Calculated properties

formula, symmetry, case, method, remark, result
amorphous InGaZnO4 (cooled at 270 K/ps), -, "O atom (bonded to 1 In, 1 Ga and 1 Zn; 3.18 Å from the defect) at an O vacancy (charge 0; the missing O was bonded to 3 In and 1 Ga; nearest metals In at 1.5 Å, In at 2.1 Å, In at 2.4 Å, Ga at 2.8 Å and In at 3.7 Å)", LAK on r2SCAN geometries, such values missed their lab check; a learned potential made the glass, ¹⁷O NMR quadrupolar coupling parameter C_Q 4.11 MHz
LaCp3 adsorbed on α-cristobalite SiO2(101) with 4.9 single silanols per nm², -, associative (non-dissociative) adsorption at 0.61 nm⁻², r2SCAN+rVV10, -, net QTAIM charge of the adsorbate 0.05 e; change in vacuum level on adsorption 0.04 eV
W, Im-3m, W-site Au at the energy barrier top for 1/2[1-11] shear on (110), r2SCAN, -, "Bader charge on Au at the site closest to the fault plane -1.06 e; nearest-neighbor distance of Au on the site nearest the fault plane 2.774 Å; Q_Bader(Au), far from the fault -1.07 e; nearest-neighbor distance of Au far from the fault 2.79 Å; relaxation volume at a bulk-like site far from the fault plane 1.5 Å^3"
unpassivated Ru(0001) surface, -, "reaction NH3 → NH2* + H* (dissociative adsorption), lateral cell area of 1.01 nm²", transition-state theory on rev-vdW-DF2//r2SCAN+rVV10, r2SCAN+rVV10 missed its lab check on barriers, "log rate (base 10, s⁻¹ per free site) with the gas at 1 Torr as the initial state, at 300 °C 2.7; log rate (base 10, s⁻¹ per free site) with the gas at 1 Torr as the initial state, at 400 °C 2.7; log₁₀ of the first-order rate constant for reaction from the adsorbed state, in s⁻¹, at 100 °C -1.7; log₁₀ of the first-order rate constant for reaction from the adsorbed state, in s⁻¹, at 200 °C 1.2; log₁₀ of the first-order rate constant for reaction from the adsorbed state, in s⁻¹, at 300 °C 3.1; log₁₀ of the first-order rate constant for reaction from the adsorbed state, in s⁻¹, at 400 °C 4.5"
"(Ti, C)-codoped Al0.67Sc0.33N in the layered hexagonal structure (buckling fixed at zero, 2.08% cation and 2.08% anion substitution, respectively)", -, "cell and ions relaxed to zero stress, single Al31Sc16TiCN47 SQS cell", HSE06 on r2SCAN+rVV10 geometries, not checked against measurements, relative energy with respect to the wurtzite phase 69.9 meV per formula unit
unsupported (101) nanosheet comprising 8 cationic layers of orthorhombic Pca21-HfO2, -, "c as the polar axis, uptake of 2 H2O per surface plus transfer of 1 H⁺ from the positive to the negative surface, cell area 36 Å²", one-shot HSE06 on r2SCAN+rVV10 orbitals and geometries, not checked against measurements; sensitive to the arrangement of H, "ionisation energy minus that of the adsorbate-free film (taken from the bulk valence band edge, mean of both sides) -0.56 eV"
Si, -, "V_Si-Se_Si associate, charge 0, spin 1, about C3v symmetry, nucleus: Si with 4 Si at 2.36 to 2.37 Å, 3.99 Å from the atom with the most spin, mean of 6 alike", r2SCAN on HSE06 geometries, the ground state is unsure; the isotropic part lacks core polarization, A_iso(²⁹Si) -13.4 MHz; anisotropic HF interaction constant b for ²⁹Si (defined by A∥ = a + 2b) -2.02 MHz
"fluorinated monoclinic ZrO2(-111), with 18.0 F per nm²", -, "etch step *ZrF5 + HCl(g) → *ZrF5-Cl + H (on 1 O) (HCl splitting its H-Cl bond), 1.33 nm² slab model", rev-vdW-DF2//r2SCAN+rVV10, "not checked against measurements; a lower path may exist; a surface atom is also pulled from its site; other bonds change too; the product isn't quite the equation's; the surface is metastable, as it has a lower form", reverse activation barrier 0.34 eV
clean (0001) face of α-phase Al2O3, -, "band of the C-H stretch of CH3 bonded to N (the highest in wavenumber of 3 such; one mode per cell) at the reacting site after the step SiMe3(NMe2) → SiMe3* + NMe2*, A_cell = 1.4 nm²", r2SCAN+rVV10, the product may have lower forms, mean bond distance of the stretching bonds 1.095 Å; Cartesian interatomic force constant along the bond 28.9 eV/Å²
Si2N2O, Cmc21, "Al on Si's site, in its lowest form at each charge", HSEsol, the supercell may bias an open shell's anisotropy; not checked against measurements, lowest principal value of the force dipole tensor at defect charge q = 0 (positive when it dilates the crystal) 2.7 eV; intermediate eigenvalue of the elastic dipole tensor in charge state 0 (positive for lattice expansion) 6.2 eV; largest principal value of the elastic dipole tensor in charge state 0 (positive for lattice expansion) 8.3 eV